Simulation summary

According to r2SCAN+rVV10, a Hf dopant on a Ta site (8-fold site) in Ta2Se in P4/nmm, no. 129 (1 of 16 replaced) (remark: doubtful: it includes the strain energy of another functional's geometry) has a substitutional energy of -1.2 eV. According to PET-OMAD-S (machine-learned potential), ordered In0.8Ga0.2Sb in R3m, no. 160 has a bulk modulus B of 42 GPa. According to DFT (PBE), copper (001) (7.2 Å slab) has an average nearest-neighbor distance ⟨dNN⟩ of 2.535 Å, a vertical distance between the film's topmost and bottommost nuclei of 5.371 Å and a closest atom–atom distance of 2.535 Å. According to DFT (PBEsol), Ge substituting for As (4-fold site) in FeNiAs4 in R-3m (1 in 16) has an electronic density of states near the Fermi level (within about 0.4 eV) of 0.570 states/eV per atom.